Calculated properties

Within r2SCAN+rVV10, Tl2Sc2UTe6 [C2/m] is found to have a mean Bader charge (Tl) of 0.51 e, a mean Bader charge (Sc) of 1.69 e, a mean Bader charge (U) of 1.76 e and a mean Bader charge (Te) of -1.03 e. Within r2SCAN, Fe3Te3Tl [P2_1/m] is found to have a mean Bader basin volume (Tl) of 30.4 Å³, a mean Bader basin volume (Fe) of 12.1 Å³ and a mean Bader basin volume (Te) of 34.5 Å³. Ag2MgS4Sb [I-4] was studied in r2SCAN+rVV10, where its plasma frequency equals 0.90 eV, its rms Fermi velocity equals 1.63 ×10⁵ m/s, its resistivity times mean free path equals 122 ×10⁻¹⁶ Ω m², its lowest plasma frequency equals 0.69 eV, its highest plasma frequency equals 0.98 eV and its resistivity times mean free path along best axis equals 99.6 ×10⁻¹⁶ Ω m². Within r2SCAN, Ac2GaAlO6 [Fm-3m] is found to have a mean Bader basin volume (Ga) of 6.6 Å³, a mean Bader basin volume (Al) of 3.2 Å³, a mean Bader basin volume (Ac) of 19.1 Å³ and a mean Bader basin volume (O) of 11.8 Å³. Within r2SCAN+rVV10, Cs4HSeCl [I4mm] is found to have an energy above hull of 61 meV/atom, a cohesive energy of 2.61 eV/atom and a density of 3.90 g/cm³. Within r2SCAN+rVV10, CdCeFrTe3 [Cmcm] is found to have a formation energy of -1.30 eV/atom. Within r2SCAN, GaIn5Mg8 [I-4] is found to have an interband ε2 (0.5 eV) of 188, an interband ε2 (0.75 eV) of 132, an interband ε2 (1 eV) of 89, an interband ε2 (1.25 eV) of 58, an interband ε2 (1.5 eV) of 38 and an interband ε2 (2 eV) of 19. CaMn2O6Sr [Cmmm] was studied in r2SCAN+U, where its energy above hull equals 50 meV/atom and its density equals 5.19 g/cm³.